DFT results

revM06 gives Ag<sub>2</sub>CaSe<sub>2</sub> (P-3m1) a theoretical minimum direct band gap of 3.098 eV.